DFT results

When the dissociation of adsorbed AlF3 into adsorbed AlF2 and F on Rh(111) is calculated with harmonic transition-state theory on optB88-vdW//rev-vdW-DF2 (remark: the same calculation in rev-vdW-DF2 missed its lab check on barriers), the log10 of the forward rate constant in s⁻¹ at 200 °C is 0.7, the log10 of the forward rate constant in s⁻¹ at 300 °C is 2.9, the log10 of the forward rate constant in s⁻¹ at 400 °C is 4.4, the log10 k_b (s⁻¹ per site, unit coverages) at 300 °C is 11.8 and the log10 of the reactive uptake coefficient per gas-surface collision at T = 300 °C is -2.0.
We ran harmonic transition-state theory on r2SCAN+rVV10//rev-vdW-DF2 on the reaction Ti(C2H4)CpCl2* → TiCpCl2* + C2H4* on Al-terminated Al3Ti(110) (remark: the same calculation in rev-vdW-DF2 missed its lab check on barriers) and found that its log10 of the forward rate constant in s⁻¹ at 200 °C is 9.0, its log10 of the forward rate constant in s⁻¹ at 300 °C is 10.0 and its log10 of the forward rate constant in s⁻¹ at 400 °C is 10.7.
When the reaction C2H4* → 2 CH2* on Ir(111) is calculated with harmonic transition-state theory on optB88-vdW//rev-vdW-DF2 (remark: the same calculation in rev-vdW-DF2 missed its lab check on barriers), the log10 of the forward rate constant in s⁻¹ at 200 °C is -2.4, the log10 of the forward rate constant in s⁻¹ at 300 °C is 0.4, the log10 of the forward rate constant in s⁻¹ at 400 °C is 2.3, the log10 k_b (s⁻¹ per site, unit coverages) at 300 °C is 2.9 and the log10 of the reactive uptake coefficient per gas-surface collision at T = 300 °C is -5.1.
We ran harmonic transition-state theory on optB88-vdW//rev-vdW-DF2 on the reaction iPr-amd* → CH3CH(CH3)NC(CH3)NC(CH3)CH3* + H* on Al/Ni-terminated NiAl(110) (iPr-amd: N,N'-diisopropylacetamidinate) (remark: the same calculation in rev-vdW-DF2 missed its lab check on barriers) and found that its log10 of the forward rate constant in s⁻¹ at 200 °C is -0.3, its log10 of the forward rate constant in s⁻¹ at 300 °C is 1.9, its log10 of the forward rate constant in s⁻¹ at 400 °C is 3.4 and its log10 k_b (s⁻¹ per site, unit coverages) at 300 °C is 6.9.
When decomposition of surface-bound SiH2OC(CH3)(CHC(CH3)(O)) to adsorbed acetylacetonate and adsorbed SiH2 on cobalt (0001) (acac: acetylacetonate) is calculated with harmonic transition-state theory on RPBE//rev-vdW-DF2 (remark: the saddle has no imaginary mode on a rigid slab; the barrier may be far too high, as the path may not begin at the reactant's lowest pose), the log10 of the forward rate constant in s⁻¹ at 200 °C is 3.8, the log10 of the forward rate constant in s⁻¹ at 300 °C is 5.4, the log10 of the forward rate constant in s⁻¹ at 400 °C is 6.5 and the log10 k_b (s⁻¹ per site, unit coverages) at 300 °C is 7.3.
We ran harmonic transition-state theory on rev-vdW-DF2 on the dissociation of adsorbed CH3CHCHC into adsorbed CH3CCHC and H on Ni(111) (remark: this method missed its lab check on barriers) and found that its log10 of the forward rate constant in s⁻¹ at 200 °C is 8.8, its log10 of the forward rate constant in s⁻¹ at 300 °C is 9.6, its log10 of the forward rate constant in s⁻¹ at 400 °C is 10.2 and its log10 k_b (s⁻¹ per site, unit coverages) at 300 °C is 8.6.
When the surface reaction SiF2CH3* → SiFCH3* + F* on the Si-terminated MnP-type RhSi(011) surface (axes b < a < c) is calculated with harmonic transition-state theory on RPBE//rev-vdW-DF2 (remark: the saddle has no imaginary mode on a rigid slab), the log10 of the forward rate constant in s⁻¹ at 200 °C is 11.4, the log10 of the forward rate constant in s⁻¹ at 300 °C is 11.5, the log10 of the forward rate constant in s⁻¹ at 400 °C is 11.6 and the log10 k_b (s⁻¹ per site, unit coverages) at 300 °C is 6.9.
We ran harmonic transition-state theory on r2SCAN+rVV10//rev-vdW-DF2 on the reaction cyclo[CH(SiCl3)CHCHCHCH]* → cyclo[CH(SiCl2)CHCHCHCH]* + Cl* on Si-terminated hexagonal MoSi2(10-11) (remark: the same calculation in rev-vdW-DF2 missed its lab check on barriers; the barrier may be too low, as DFT didn't follow the whole path) and found that its log10 of the forward rate constant in s⁻¹ at 200 °C is -3.5, its log10 of the forward rate constant in s⁻¹ at 300 °C is -0.6, its log10 of the forward rate constant in s⁻¹ at 400 °C is 1.4, its log10 k_b (s⁻¹ per site, unit coverages) at 300 °C is -9.4 and its log10 of the reactive uptake coefficient per gas-surface collision at T = 300 °C is -6.2.
We ran harmonic transition-state theory on rev-vdW-DF2 on the reaction Ti(CH3CH(CH3)O)3N* + H* → Ti(CH3CH(CH3)O)2N* + CH3CH(CH3)OH* on N/Ti-terminated TiN(100) (remark: this method missed its lab check on barriers; the saddle is only one stage's, and another may be higher; DFT didn't follow the whole path) and found that its log10 k_fwd (s⁻¹ per site, unit coverages) at 200 °C is -1.7, its log10 k_fwd (s⁻¹ per site, unit coverages) at 300 °C is 0.9, its log10 k_fwd (s⁻¹ per site, unit coverages) at 400 °C is 2.6 and its log10 k_b (s⁻¹ per site, unit coverages) at 300 °C is 9.0.
When CH3C(ads) → CH2C(ads) + H(ads) on Si-terminated PtSi(011) (axes b < a < c) is calculated with harmonic transition-state theory on r2SCAN+rVV10//rev-vdW-DF2 (remark: the same calculation in rev-vdW-DF2 missed its lab check on barriers; the surface itself rearranges), the log10 of the forward rate constant in s⁻¹ at 200 °C is 4.0, the log10 of the forward rate constant in s⁻¹ at 300 °C is 5.5, the log10 of the forward rate constant in s⁻¹ at 400 °C is 6.6 and the log10 k_b (s⁻¹ per site, unit coverages) at 300 °C is 3.4.
When Al(CH3)2F* → Al(CH3)F* + CH3* on Mo(321) is calculated with harmonic transition-state theory on rev-vdW-DF2 (remark: this method missed its lab check on barriers), the log10 of the forward rate constant in s⁻¹ at 200 °C is 12.8, the log10 of the forward rate constant in s⁻¹ at 300 °C is 13.0, the log10 of the forward rate constant in s⁻¹ at 400 °C is 13.1, the log10 k_b (s⁻¹ per site, unit coverages) at 300 °C is 6.3 and the log10 of the reactive uptake coefficient per gas-surface collision at T = 300 °C is 0.0.
We ran harmonic transition-state theory on r2SCAN+rVV10//rev-vdW-DF2 on Al(C2H5)F(ads) → AlF(ads) + C2H5(ads) on mixed-terminated (Al/Co) CoAl(110) (remark: the same calculation in rev-vdW-DF2 missed its lab check on barriers; the slab's lower magnetic state isn't used) and found that its log10 of the forward rate constant in s⁻¹ at 200 °C is 11.1, its log10 of the forward rate constant in s⁻¹ at 300 °C is 11.2, its log10 of the forward rate constant in s⁻¹ at 400 °C is 11.3 and its log10 k_b (s⁻¹ per site, unit coverages) at 300 °C is 7.4.
When the reaction Al(CH3)2* + RuF5* → Al(CH3)2F* + RuF4* on Ru(0001) is calculated with harmonic transition-state theory on r2SCAN+rVV10//rev-vdW-DF2 (remark: the same calculation in rev-vdW-DF2 missed its lab check on barriers; only an estimate, as no saddle converged; a reactant or product has no intact minimum), the log10 k_fwd (s⁻¹ per site, unit coverages) at 200 °C is 13.0, the log10 k_fwd (s⁻¹ per site, unit coverages) at 300 °C is 13.1 and the log10 k_fwd (s⁻¹ per site, unit coverages) at 400 °C is 13.1.
When the CCHCHO* + O* → CCHCO* + OH* step on the (111) surface of Cu is calculated with harmonic transition-state theory on optB88-vdW//rev-vdW-DF2 (remark: the same calculation in rev-vdW-DF2 missed its lab check on barriers), the log10 k_fwd (s⁻¹ per site, unit coverages) at 200 °C is 2.8, the log10 k_fwd (s⁻¹ per site, unit coverages) at 300 °C is 4.8, the log10 k_fwd (s⁻¹ per site, unit coverages) at 400 °C is 6.3 and the log10 k_b (s⁻¹ per site, unit coverages) at 300 °C is 5.7.
When SiCl2SiCl3* dissociation to SiCl3* and SiCl2* on the silicon-terminated (021) surface of C49-phase TiSi2 (a < c < b setting) is calculated with harmonic transition-state theory on r2SCAN+rVV10//rev-vdW-DF2 (remark: the same calculation in rev-vdW-DF2 missed its lab check on barriers), the log10 of the forward rate constant in s⁻¹ at 200 °C is 4.9, the log10 of the forward rate constant in s⁻¹ at 300 °C is 6.2, the log10 of the forward rate constant in s⁻¹ at 400 °C is 7.2 and the log10 k_b (s⁻¹ per site, unit coverages) at 300 °C is -0.2.
When the reaction H2* → 2 H* on Sc/Si-terminated ScSi(010) (axes c < a < b) is calculated with harmonic transition-state theory on r2SCAN+rVV10//rev-vdW-DF2 (remark: the same calculation in rev-vdW-DF2 missed its lab check on barriers; the program warned about an electronic state), the log10 of the forward rate constant in s⁻¹ at 200 °C is 7.3, the log10 of the forward rate constant in s⁻¹ at 300 °C is 8.1, the log10 of the forward rate constant in s⁻¹ at 400 °C is 8.7, the log10 k_b (s⁻¹ per site, unit coverages) at 300 °C is 3.5 and the log10 of the reactive uptake coefficient per gas-surface collision at T = 300 °C is -3.8.
When adsorbed Ta(C2H5)F4 + adsorbed H → adsorbed TaF4 + adsorbed C2H6 on Al-terminated Al3Ta(110) is calculated with harmonic transition-state theory on optB88-vdW//rev-vdW-DF2 (remark: the same calculation in rev-vdW-DF2 missed its lab check on barriers; a lower minimum lies just before the saddle), the log10 k_fwd (s⁻¹ per site, unit coverages) at 200 °C is 7.7, the log10 k_fwd (s⁻¹ per site, unit coverages) at 300 °C is 8.7 and the log10 k_fwd (s⁻¹ per site, unit coverages) at 400 °C is 9.4.
We ran harmonic transition-state theory on r2SCAN+rVV10//rev-vdW-DF2 on the SiH3SiH2_ads → SiH3_ads + SiH2_ads step on the Ru/Si-terminated surface of CsCl-type RuSi(110) (remark: the same calculation in rev-vdW-DF2 missed its lab check on barriers; a bond is so stretched that an adsorbate may be little more than its pieces) and found that its log10 of the forward rate constant in s⁻¹ at 200 °C is 3.2, its log10 of the forward rate constant in s⁻¹ at 300 °C is 5.0 and its log10 of the forward rate constant in s⁻¹ at 400 °C is 6.3.
We ran harmonic transition-state theory on optB88-vdW//rev-vdW-DF2 on the reaction Al(C2H5)2(acac)* → Al(C2H5)(acac)* + C2H5* on Al-terminated θ-CuAl2(001) (acac: acetylacetonate) (remark: the same calculation in rev-vdW-DF2 missed its lab check on barriers) and found that its log10 of the forward rate constant in s⁻¹ at 200 °C is 4.6, its log10 of the forward rate constant in s⁻¹ at 300 °C is 6.0, its log10 of the forward rate constant in s⁻¹ at 400 °C is 7.0, its log10 k_b (s⁻¹ per site, unit coverages) at 300 °C is 3.5 and its log10 of the reactive uptake coefficient per gas-surface collision at T = 300 °C is 0.0.
We ran harmonic transition-state theory on rev-vdW-DF2 on the conversion of the adsorbates Al(CH3CH(CH2)CH3)3Cl and Rh(CO)2 into the adsorbates Al(CH3CH(CH2)CH3)2Cl and Rh(CH3CH(CH2)CH3)(CO)2 on RhAl(110) terminated by a mixed Al–Rh layer (remark: this method missed its lab check on barriers) and found that its log10 k_fwd (s⁻¹ per site, unit coverages) at 200 °C is 5.0, its log10 k_fwd (s⁻¹ per site, unit coverages) at 300 °C is 6.3 and its log10 k_fwd (s⁻¹ per site, unit coverages) at 400 °C is 7.2.
When the reaction CH3Cl* → CH3* + Cl* on Al-terminated RuAl(100) is calculated with harmonic transition-state theory on optB88-vdW//rev-vdW-DF2 (remark: the same calculation in rev-vdW-DF2 missed its lab check on barriers), the log10 of the forward rate constant in s⁻¹ at 200 °C is 11.0, the log10 of the forward rate constant in s⁻¹ at 300 °C is 11.4, the log10 of the forward rate constant in s⁻¹ at 400 °C is 11.7, the log10 k_b (s⁻¹ per site, unit coverages) at 300 °C is -10.2 and the log10 of the reactive uptake coefficient per gas-surface collision at T = 300 °C is -0.3.
When the reaction Ti(CH3)Cl3* + AlCl3* → Ti(CH3)Cl2* + AlCl4* on Al-terminated γ-TiAl(110) is calculated with harmonic transition-state theory on RPBE//rev-vdW-DF2 (remark: further bonds break past the saddle), the log10 k_fwd (s⁻¹ per site, unit coverages) at 200 °C is 3.2, the log10 k_fwd (s⁻¹ per site, unit coverages) at 300 °C is 4.8 and the log10 k_fwd (s⁻¹ per site, unit coverages) at 400 °C is 6.0.
We ran harmonic transition-state theory on optB88-vdW//rev-vdW-DF2 on the reaction Ir(C2H4)2(Cp)* + H* → Ir(C2H4)2* + CpH* on Al/Ir-terminated IrAl(110) (remark: the same calculation in rev-vdW-DF2 missed its lab check on barriers; DFT didn't follow the whole path) and found that its log10 k_fwd (s⁻¹ per site, unit coverages) at 200 °C is -0.8, its log10 k_fwd (s⁻¹ per site, unit coverages) at 300 °C is 1.1, its log10 k_fwd (s⁻¹ per site, unit coverages) at 400 °C is 2.4 and its log10 k_b (s⁻¹ per site, unit coverages) at 300 °C is -14.1.
When Al(Me-amd)(CH3)* → Al(Me-amd)* + CH3* on the Al/Sc-terminated Al3Sc(111) surface (Me-amd: N,N'-dimethylacetamidinate) is calculated with harmonic transition-state theory on r2SCAN+rVV10//rev-vdW-DF2 (remark: the same calculation in rev-vdW-DF2 missed its lab check on barriers), the log10 of the forward rate constant in s⁻¹ at 200 °C is 1.7, the log10 of the forward rate constant in s⁻¹ at 300 °C is 3.6, the log10 of the forward rate constant in s⁻¹ at 400 °C is 5.0 and the log10 k_b (s⁻¹ per site, unit coverages) at 300 °C is 7.3.
When SiCl2CH3(ads) → SiClCH3(ads) + Cl(ads) on Si-terminated CoSi2(111) is calculated with harmonic transition-state theory on r2SCAN+rVV10//rev-vdW-DF2 (remark: the same calculation in rev-vdW-DF2 missed its lab check on barriers), the log10 of the forward rate constant in s⁻¹ at 200 °C is 10.7, the log10 of the forward rate constant in s⁻¹ at 300 °C is 11.0, the log10 of the forward rate constant in s⁻¹ at 400 °C is 11.2 and the log10 k_b (s⁻¹ per site, unit coverages) at 300 °C is 9.6.
We ran harmonic transition-state theory on optB88-vdW//rev-vdW-DF2 on the elementary step cyclo[CCCHCHCH]_ads → CHCHCCCH_ads at the Co/Si-terminated CoSi(100) surface (remark: the same calculation in rev-vdW-DF2 missed its lab check on barriers; the saddle has no imaginary mode on a rigid slab) and found that its log10 of the forward rate constant in s⁻¹ at 200 °C is 0.0, its log10 of the forward rate constant in s⁻¹ at 300 °C is 2.4, its log10 of the forward rate constant in s⁻¹ at 400 °C is 4.0 and its log10(k_−1/s⁻¹), reverse step, T = 300 °C is 2.7.
When the reaction TaH3Cp2* + H* → TaH3(Cp)* + CpH* on Si-terminated TaSi2(10-12) is calculated with harmonic transition-state theory on rev-vdW-DF2 (remark: this method missed its lab check on barriers; a lower path, on which other bonds change too, may exist; only an estimate, as no saddle converged; further bonds break past the saddle), the log10 k_fwd (s⁻¹ per site, unit coverages) at 200 °C is -3.9, the log10 k_fwd (s⁻¹ per site, unit coverages) at 300 °C is -0.9 and the log10 k_fwd (s⁻¹ per site, unit coverages) at 400 °C is 1.2.
When the reaction W(Cp)* → W* + (Cp)* on W(110) is calculated with harmonic transition-state theory on r2SCAN+rVV10//rev-vdW-DF2 (remark: the same calculation in rev-vdW-DF2 missed its lab check on barriers; no saddle, and the path may rise further), the log10 of the forward rate constant in s⁻¹ at 200 °C is 11.2, the log10 of the forward rate constant in s⁻¹ at 300 °C is 11.2, the log10 of the forward rate constant in s⁻¹ at 400 °C is 11.2 and the log10 k_b (s⁻¹ per site, unit coverages) at 300 °C is 10.7.
When breakdown of CNH2 already adsorbed on Ni/Si-terminated NiSi(111) into NH2* and adsorbed C is calculated with harmonic transition-state theory on optB88-vdW//rev-vdW-DF2 (remark: the same calculation in rev-vdW-DF2 missed its lab check on barriers), the log10 of the forward rate constant in s⁻¹ at 200 °C is 6.1, the log10 of the forward rate constant in s⁻¹ at 300 °C is 7.5 and the log10 of the forward rate constant in s⁻¹ at 400 °C is 8.5.
When C2H5* decomposition to CH3CH* + H* over Mo/N-terminated β-Mo2N(001) is calculated with harmonic transition-state theory on RPBE//rev-vdW-DF2, the log10 of the forward rate constant in s⁻¹ at 200 °C is 5.6, the log10 of the forward rate constant in s⁻¹ at 300 °C is 6.9, the log10 of the forward rate constant in s⁻¹ at 400 °C is 7.8 and the log10 k_b (s⁻¹ per site, unit coverages) at 300 °C is 6.3.